{"formula": "MnSbF8", "sg": "C2/c, No. 15", "xc": "r²SCAN+U", "calculated density [g/cm^3]": 4.06, "energy relative to the most stable decomposition products [meV per atom]": 40}
{"formula": "Ta9C8S2", "sg": "R-3m", "xc": "r²SCAN+rVV10", "average volume per atom [Å³ per atom]": 12}
{"formula": "CaVO3", "sg": "C2/c, No. 15", "xc": "r²SCAN+U", "average volume per atom [Å³ per atom]": 11}
{"formula": "Mn2(BF4)F3", "sg": "C2, No. 5", "xc": "HSE06", "computed smallest valence-to-conduction band separation at the same k-point [eV]": 5.70, "calculated density [g/cm^3]": 3.18}